Compound & Space group & System & Theory & Remark & E_f [eV] \\
\hline
PbSiC2 & P3m1 & neutral Pb_{Si} (site 1 of 2), 32-atom simulation cell, with respect to the elemental phases & DFT-PBE & doubtful: it includes the strain energy of another functional's geometry & 3.2 \\
Ga2AlN3 (gallium aluminum nitride) & Cmc21 & neutral v_{N} (site 3 of 3), 24-atom simulation cell, with respect to the elemental phases & r2SCAN+rVV10 & doubtful: it includes the strain energy of another functional's geometry & 4.8 \\
Sn2Ge3SiN8 & Pm & neutral v_{N} (site 7 of 8), 28-atom simulation cell, with respect to the elemental phases & SevenNet-l3i5 (machine-learned potential) & - & 0.5 \\
D019 yttrium trialuminide & P63/mmc & neutral v_{Y}, 24-atom supercell, Al-rich conditions & DFT (LDA) & doubtful: it includes the strain energy of another functional's geometry & 1.7 \\